DFT results

When the reaction Mo(PhMe)2(g) + 14 O2(g) → Mo(s) + 14 CO2(g) + 8 H2(g) is calculated with rev-vdW-DF2 (remark: this method missed its lab check, putting depositions too far uphill), the electronic energy change of the reaction, ΔE is -55.26 eV, the Gibbs reaction energy at 200 °C, all gases at 1 bar each is -60.04 eV, the Gibbs reaction energy at 300 °C, all gases at 1 bar each is -60.83 eV and the Gibbs reaction energy at 400 °C, all gases at 1 bar each is -61.64 eV.
We ran RPBE//rev-vdW-DF2 on the reaction 2 Ni(CH2CHCH2)Cp(g) + 1/2 Si2Cl6(g) + 7/2 H2(g) → Ni2Si(s) + 2 CpH(g) + 2 CH3CHCH2(g) + 3 HCl(g) (remark: this method missed its lab check, putting depositions too far uphill) and found that its electronic energy change of the reaction, ΔE is -1.73 eV, its Gibbs reaction energy at 200 °C, all gases at 1 bar each is -2.56 eV, its Gibbs reaction energy at 300 °C, all gases at 1 bar each is -2.79 eV and its Gibbs reaction energy at 400 °C, all gases at 1 bar each is -3.01 eV.
When the reaction Ti(N(CH3)2)4(g) + 1/2 [AlI3]2(g) + 3/2 H2(g) → TiAl(s) + 2 HN(CH3)2(g) + 2 CH3NCH2(g) + 3 HI(g) is calculated with rev-vdW-DF2 (remark: this method missed its lab check, putting depositions too far uphill), the electronic energy change of the reaction, ΔE is 6.58 eV, the Gibbs reaction energy at 200 °C, all gases at 1 bar each is 3.49 eV, the Gibbs reaction energy at 300 °C, all gases at 1 bar each is 2.90 eV and the Gibbs reaction energy at 400 °C, all gases at 1 bar each is 2.32 eV.
When the reaction Rh(C2H4)2(acac)(g) → Rh(s) + 17/4 C(s) + CO2(g) + 15/4 CH4(g) (acac: acetylacetonate) is calculated with rev-vdW-DF2 (remark: this method missed its lab check, putting depositions too far uphill), the electronic energy change of the reaction, ΔE is -3.92 eV, the Gibbs reaction energy at 200 °C, all gases at 1 bar each is -6.36 eV, the Gibbs reaction energy at 300 °C, all gases at 1 bar each is -6.82 eV and the Gibbs reaction energy at 400 °C, all gases at 1 bar each is -7.26 eV.
We ran rev-vdW-DF2 on the reaction TiCl4(g) + 3/2 [AlCl3]2(g) + 13/2 H2(g) → Al3Ti(s) + 13 HCl(g) (remark: this method missed its lab check, putting depositions too far uphill) and found that its electronic energy change of the reaction, ΔE is 14.09 eV, its Gibbs reaction energy at 200 °C, all gases at 1 bar each is 11.27 eV, its Gibbs reaction energy at 300 °C, all gases at 1 bar each is 10.68 eV and its Gibbs reaction energy at 400 °C, all gases at 1 bar each is 10.10 eV.
When the reaction 3 RhF6(g) + 17/6 Si3H8(g) → Rh3Si4(s) + 9/2 SiF4(g) + 34/3 H2(g) is calculated with rev-vdW-DF2 (remark: this method missed its lab check, putting depositions too far uphill), the electronic energy change of the reaction, ΔE is -51.15 eV, the Gibbs reaction energy at 200 °C, all gases at 1 bar each is -56.10 eV, the Gibbs reaction energy at 300 °C, all gases at 1 bar each is -57.05 eV and the Gibbs reaction energy at 400 °C, all gases at 1 bar each is -58.00 eV.
We ran r²SCAN+rVV10//rev-vdW-DF2 on the reaction 3/2 RuSi(s) + Ru(tmm)(CO)3(g) → 3/2 SiO2(s) + 5/2 Ru(s) + 11/2 C(s) + 3/2 CH4(g) (tmm: trimethylenemethane) (remark: this method missed its lab check, putting depositions too far uphill) and found that its electronic energy change of the reaction, ΔE is -9.46 eV, its Gibbs reaction energy at 200 °C, all gases at 1 bar each is -8.97 eV, its Gibbs reaction energy at 300 °C, all gases at 1 bar each is -8.88 eV and its Gibbs reaction energy at 400 °C, all gases at 1 bar each is -8.77 eV.
We ran rev-vdW-DF2 on the reaction 4 AlH3(N(CH3)3)(g) + RuOF4(g) → Ru(s) + 4 AlF(g) + 4 N(CH3)3(g) + 5 H2(g) + H2O(g) (remark: this method missed its lab check, putting depositions too far uphill) and found that its electronic energy change of the reaction, ΔE is -4.43 eV, its Gibbs reaction energy at 200 °C, all gases at 1 bar each is -10.43 eV, its Gibbs reaction energy at 300 °C, all gases at 1 bar each is -11.62 eV and its Gibbs reaction energy at 400 °C, all gases at 1 bar each is -12.82 eV.
When the reaction TiCl4(g) + 1/2 Si2Cl6(g) + 7/2 H2(g) → TiSi(s) + 7 HCl(g) is calculated with RPBE//rev-vdW-DF2 (remark: this method missed its lab check, putting depositions too far uphill), the electronic energy change of the reaction, ΔE is 5.18 eV, the Gibbs reaction energy at 200 °C, all gases at 1 bar each is 3.79 eV, the Gibbs reaction energy at 300 °C, all gases at 1 bar each is 3.50 eV and the Gibbs reaction energy at 400 °C, all gases at 1 bar each is 3.21 eV.
We ran rev-vdW-DF2 on the reaction Ir(C2H4)2Cp(g) + 125/12 O2(g) → Ir(s) + 9 CO2(g) + 11/3 H2(g) + 17/6 H2O(g) (remark: this method missed its lab check, putting depositions too far uphill) and found that its electronic energy change of the reaction, ΔE is -43.47 eV, its Gibbs reaction energy at 200 °C, all gases at 1 bar each is -45.93 eV, its Gibbs reaction energy at 300 °C, all gases at 1 bar each is -46.38 eV and its Gibbs reaction energy at 400 °C, all gases at 1 bar each is -46.84 eV.
When the reaction RhH(PF3)4(g) + Al(C2H5)3(g) → RhAl(s) + 4 PF3(g) + 3 C2H4(g) + 2 H2(g) is calculated with RPBE//rev-vdW-DF2 (remark: this method missed its lab check, putting depositions too far uphill), the electronic energy change of the reaction, ΔE is 1.73 eV, the Gibbs reaction energy at 200 °C, all gases at 1 bar each is -3.59 eV, the Gibbs reaction energy at 300 °C, all gases at 1 bar each is -4.55 eV and the Gibbs reaction energy at 400 °C, all gases at 1 bar each is -5.50 eV.
When the reaction Mo(N(CH3)2)4(g) + 4 SiH3Cl(g) → MoSi2(s) + 4 CH3NCH2(g) + 2 SiCl2(g) + 8 H2(g) is calculated with r²SCAN+rVV10//rev-vdW-DF2 (remark: this method missed its lab check, putting depositions too far uphill), the electronic energy change of the reaction, ΔE is 5.21 eV, the Gibbs reaction energy at 200 °C, all gases at 1 bar each is -1.36 eV, the Gibbs reaction energy at 300 °C, all gases at 1 bar each is -2.53 eV and the Gibbs reaction energy at 400 °C, all gases at 1 bar each is -3.71 eV.